Calculated properties

Formula; Space group; Theory; Remark; Formation energy referenced to the F4̄3m phases of HfPtNiZn and ZrPtNiZn [meV atom⁻¹]
Zn₃Ni₃Pt₃ZrHf₂; Imm2; PET-OMat-S (machine-learned potential); doubtful: the cell and its end members may not have kept one structure; 0.148